crystal	symmetry	case	theory	remark	result
low-density a-InGaZnO4 (ρ = 4.75 g/cm³)	-	Zn atom (neighbours O at 1.90, 1.94, 2.01 and 2.04 Å; nearest metal In at 3.08 Å; 3.99 Å from the defect) at an O vacancy holding one H (charge 0; as H on metal; the missing O was bonded to 3 In; nearest metals In at 2.3 Å, In at 2.3 Å, In at 3.0 Å, Zn at 3.2 Å and Ga at 3.2 Å)	r²SCAN	a learned potential made the glass; this form is never the stable one in HSE06	net s spin on the atom (in its PAW sphere) 0.001 electrons; net p spin on the atom (in its PAW sphere) 0.001 electrons; net d spin on the atom (in its PAW sphere) 0.003 electrons
amorphous mixed oxide of indium, gallium and zinc in the atomic proportions 3:2:1	-	Ga atom (bonded to 5 O at 1.91 to 1.98 Å), defect-free quenched configuration #3	HSE06 on r2SCAN geometries	such values missed their lab check; a learned potential made the glass	quadrupole coupling C_Q of ⁷¹Ga 25.5 MHz
Re at the coincidence-lattice interface between Cu(111) and Si-terminated 3C-SiC(111)	-	solute at its lowest-energy site, one per 0.72 nm², with SiC strained -1.4% and -1.4% to fit a 13:9 surface-cell match at 13.9° rotation	r²SCAN	an idealized interface, with no sites tried inside the SiC	shortest Re-C distance from the solute 2.42 Å; shortest Re-Si distance from the solute 2.52 Å; shortest Re-Cu distance from the solute 2.56 Å; Bader charge of the Re solute -0.11 e; Hirshfeld magnetic moment of the Re solute 0.00 μB; Voronoi volume of the Re solute 12.5 Å³
amorphous Ga-Zn oxide (Ga:Zn = 2:1)	-	O atom (neighbours Ga at 1.83 Å (which has 4 O), Ga at 1.88 Å (4 O), Zn at 2.06 Å (4 O); 2.06 Å from the defect) at an O vacancy (charge +2; the missing O was bonded to 3 Ga; nearest metals Ga at 2.1 Å, Ga at 2.1 Å, Ga at 2.6 Å, Ga at 2.8 Å and Zn at 2.9 Å)	r2SCAN with half a core hole	such values missed their lab check; a learned potential made the glass	shift of the onset of the O K-edge absorption (relative to the same atom without the defect) -0.33 eV; shift of the centroid of the O K-edge absorption (relative to the same atom without the defect) -0.37 eV
gaseous LaEt2(NH2)⁺	-	doublet, cation of: amidodiethyllanthanum	ωB97X-D3(BJ)	-	zero-point energy 4.040 eV
lithium- and tantalum-codoped wurtzite GaN, with 16.7% and 16.7% of cation sites occupied, respectively	-	zero external stress, random alloy modelled by one Ga32Li8Ta8N48 SQS	r²SCAN	the same calculation in r2SCAN+rVV10 missed its lab check	optical permittivity perpendicular to c 6.18; optical permittivity along c 6.56
alpha-quartz SiO2	P3_221	S_O-P_Si associate, most favourable atomic arrangement for each defect charge	r²SCAN	the pair may not be bound; the supercell may bias an open shell's anisotropy; not checked against measurements	lowest principal value of the elastic dipole (positive if it expands the crystal) (charge +2, Fermi level at the valence band top) -3.0 eV; middle principal value of the elastic dipole (positive if it expands the crystal) (charge +2, Fermi level at the valence band top) -1.4 eV; highest principal value of the elastic dipole (positive if it expands the crystal) (charge +2, Fermi level at the valence band top) 4.9 eV
MgO	-	H_i-Li_Mg associate, charge 0, Cs symmetry, atom: the defect's Li, with 1 H and 5 O as neighbours	r²SCAN	-	single-atom (Einstein) wavenumber (stiffest axis, with all other atoms held) 617 cm-1; single-atom (Einstein) wavenumber (middle axis, with all other atoms held) 382 cm-1; single-atom (Einstein) wavenumber (softest axis, with all other atoms held) 313 cm-1
cubic Y2O3	Ia-3	N on O's site next to a vacancy of Y, charge +1, C1 symmetry	r²SCAN	the defect has a further local mode, which wasn't calculated	mean distance from N to 2 O neighbours (for the defect's N) 1.371 Å; net spin moment 1 μB
vacuum-separated Hf0.5Zr0.5O2 (101) slab containing 8 cation planes and constructed from the nonpolar orthorhombic structure (space group Pbcn)	-	pristine surface, alternating planes of hafnium and zirconium, indexed using lattice parameters 4.9, 5.7 and 5.2 Å	LDA on r2SCAN+rVV10 geometries	not checked against measurements; it may have no barrier to the lower form; only metastable	magnitude of the difference between its faces' vacuum levels 0.05 eV
Si(SiH3)3-Br + OH⁻ (Si-Br cleavage in water, cluster model of halogen-etched Si)	-	no further explicit waters, etchant at 1 mol/L, direct path with no adduct	ωB97M-V/C-PCM//B3LYP-D4	this method missed its lab check; no saddle was found, so a constrained structure stands in for it; with so few waters the separated reactants lie too high, so the etchant seems too reactive	Gibbs energy of the transition state relative to the separated reactants (Si-O forms and Si-Br breaks, 25 °C) 21.5 kJ/mol
substitutional P at the Si site 5.4 Å below the Sc-terminated ScSi(010) surface	-	setting with b > a > c	r2SCAN+rVV10 on rescaled rev-vdW-DF2 geometries	the same calculation in rev-vdW-DF2 missed its lab check on pure metals; run without spin, though it may be magnetic	substitution energy (P taken from gaseous PH3 minus 3/2 H2, Si returned to solid Si) -0.84 eV
amorphous In-Ga-Zn oxide (In:Ga:Zn = 1:1:2)	-	Ga atom (bonded to 4 O; 2.29 Å from the defect) at interstitial H (charge -1; as a hydroxyl; nearest metals Ga at 2.3 Å, Zn at 2.5 Å, Ga at 2.5 Å, Ga at 2.8 Å and Zn at 3.0 Å)	r²SCAN	such values missed their lab check; a learned potential made the glass; metals trap two of the electrons, and in HSE06 such forms are almost never as stable as charge +1; includes a lasting rearrangement of the glass	quadrupole coupling C_Q of ⁷¹Ga 11.9 MHz; field-gradient asymmetry η 0.82
PtAl2	Fm-3m	vacancy-mediated palladium diffusion, replacing aluminum, with an aluminum-site vacancy as its partner	PBEsol on r2SCAN geometries	the same calculation in r2SCAN missed its lab check	activation energy of diffusion at a fixed vacancy concentration 0.92 eV
AlAs	-	V_As-C_As associate, charge 0, atom: As with 4 Al at 2.46 to 2.49 Å, 3.9 Å from the defect	r²SCAN	-	Bader charge of As (ground state) -2.00 e; change in the Bader charge of As (from the perfect crystal) -0.01 e
dissociation of adsorbed IrCl(CO)3 into adsorbed Ir(CO)3 and Cl on CH3-precovered Al/Ir-terminated IrAl(110) (5.9 CH3/nm²)	-	slab cell with a surface area of 1.02 nm²	RPBE//rev-vdW-DF2	the saddle has no imaginary mode on a rigid slab	activation barrier from the adsorbed reactant 0.50 eV; energy of the transition state relative to the gas-phase reactant 0.21 eV
Cu	Fm-3m	atomic iodine adsorbed on the (111) surface, unreconstructed stepped (332) slab, type-B close-packed step edge with a triangular microfacet, terraces 11.7 Å across, 7.6 Å of step per I atom	PBEsol	the same calculation in r2SCAN+rVV10 missed its lab check	binding energy to the step (from its best terrace site to its best step site, positive if it gathers at steps) 0.22 eV; change in the step energy per length (on moving the I from the terrace to the step) -29 meV/Å; log10 of the ratio of its best step site's occupancy to its best terrace site's (dilute Boltzmann estimate at 25 °C) 3.6; log10 of the ratio of its best step site's occupancy to its best terrace site's (dilute Boltzmann estimate at 200 °C) 2.3; log10 of the ratio of its best step site's occupancy to its best terrace site's (dilute Boltzmann estimate at 400 °C) 1.6
adatom of fluorine on the CoSi2(110) surface terminated by a mixed cobalt–silicon layer	-	4 F adatoms per cell (4.9 nm⁻²), the most weakly bound one in its preferred site while the rest remain adsorbed	rev-vdW-DF2	-	vibrational frequency of F in the fixed host (lowest of three modes) 70 cm⁻¹; vibrational frequency of F in the fixed host (middle of three modes) 125 cm⁻¹; vibrational frequency of F in the fixed host (highest of three modes) 568 cm⁻¹
Ga dangling bond (backed by three N) with the Ga replaced by Mg, near the interface of Si3N4 on the polar faces of Al0.25Ga0.75N	-	depth 0.6 Å in Al0.25Ga0.75N from interface 1 between metal-polar (0001) Al0.25Ga0.75N and Si3N4	HSE06	one site in one model; the defect moves or rebonds away from this site; this method missed its lab check	transition level above valence band of Al0.25Ga0.75N (0/-2) 3.40 eV
single H atom inserted into amorphous TaC	-	one amorphous cell, bottleneck saddle of the minimum-barrier percolation path, C 1.76 Å, Ta 1.83 Å, Ta 1.92 Å nearby, zero-point energy excluded	RPBE on rescaled r2SCAN geometries	not checked against measurements; for H in metallic glasses such barriers are mostly above the measured ones; a learned potential made the glass	activation energy of permeation (per atom, from H2 gas) 1.12 eV; activation energy of diffusion 1.31 eV
the gas-phase ligand exchange Ir(EtCp)(CO)2 + AlCl3 → IrCl(CO)2 + Al(EtCp)Cl2	-	-	r2SCAN-D4//ωB97X-D3(BJ)	not checked against measurements	reaction enthalpy at 298 K 133.3 kJ/mol
V_N+H defect near the interface of a pseudomorphic Al0.25Ga0.75N film on GaN(0001)	-	1.6 Å into the Al0.25Ga0.75N from interface 2, the N face, (000-1), of GaN against Al0.25Ga0.75N	HSE06	one site in one model; this method missed its lab check	isotropic Ga-69 hyperfine coupling of the atom with the most spin (charge state +1) 803.1 MHz
amorphous mixed oxide of indium, gallium and zinc in the atomic proportions 4:1:1	-	In atom (neighbours O at 2.09, 2.10, 2.20 and 2.25 Å; H at 1.75 Å; nearest metal In at 3.18 Å; 1.75 Å from the defect) at an O vacancy holding one H (charge -1; as H on metal; the missing O was bonded to 4 In; nearest metals In at 1.6 Å, In at 2.0 Å, In at 2.3 Å, In at 2.7 Å and In at 3.8 Å)	r2SCAN ΔSCF	not checked against measurements; a learned potential made the glass; it may ionize in a larger cell; metals trap two of the electrons, and in HSE06 such forms are almost never as stable as charge +1; without the cell's charged background, about 0.2 eV higher per unit of positive charge	core-level In 3d binding-energy shift (relative to its element's mean in the defect-free film) -0.02 eV
Al(CH3)2Cl···(CH3)3CNH2 reactant complex on the gas-phase protonolysis pathway to Al((CH3)3CNH)(CH3)2 + HCl	-	multiplicity = 1	ωB97X-D3(BJ)	-	entropy at 298 K and 1 bar relative to the separated reactants -184.3 J/(mol K); total Hirshfeld charge on the first reactant's atoms -0.35 e